{"formula": "InPt11Ba4", "sg": "R3m", "xc": "r2SCAN, intrinsic part, bands filled at 300 K", "unconventional spin Hall conductivity (r²SCAN, spin polarisation along the spin flow) [ħ/e S/cm]": 446, "spin Hall conductivity σ_SH from the r2SCAN meta-GGA [ħ/e S/cm]": 223}
{"formula": "Rh3Ca2Sb", "sg": "R-3m", "xc": "r2SCAN, intrinsic part, bands filled at 300 K", "unconventional spin Hall conductivity (r²SCAN, spin polarisation along the spin flow) [ħ/e S/cm]": 347, "spin Hall conductivity σ_SH from the r2SCAN meta-GGA [ħ/e S/cm]": 64}
{"formula": "ZrSiTe", "sg": "P4/nmm", "xc": "r2SCAN, intrinsic part, bands filled at 300 K", "unconventional spin Hall conductivity (r²SCAN, spin polarisation along the spin flow) [ħ/e S/cm]": 4, "spin Hall conductivity σ_SH from the r2SCAN meta-GGA [ħ/e S/cm]": -187}
{"formula": "Nb8LiO10", "sg": "I41/amd", "xc": "r2SCAN, intrinsic part, bands filled at 300 K", "unconventional spin Hall conductivity (r²SCAN, spin polarisation along the spin flow) [ħ/e S/cm]": 137, "spin Hall conductivity σ_SH from the r2SCAN meta-GGA [ħ/e S/cm]": 56}
{"formula": "TlPa2C", "sg": "R-3m", "xc": "r2SCAN, intrinsic part, bands filled at 300 K", "unconventional spin Hall conductivity (r²SCAN, spin polarisation along the spin flow) [ħ/e S/cm]": 348, "spin Hall conductivity σ_SH from the r2SCAN meta-GGA [ħ/e S/cm]": -57}